First-principles data

Crystal; System; Theory; Remark; C_Q(¹⁷O) [MHz]; Quadrupolar asymmetry
amorphous InGaZnO4 with a low mass density of 5.24 g cm⁻³; "O atom (bonded to 2 In and 2 Zn; 2.97 Å from the defect) at an O vacancy holding one H (charge +1; as H on metal; the missing O was bonded to 2 In and 1 Ga; nearest metals In at 2.0 Å, Ga at 2.0 Å, In at 2.1 Å, Ga at 3.0 Å and In at 3.5 Å)"; r²SCAN; "such values missed their lab check; a learned potential made the glass"; 2.92; 0.54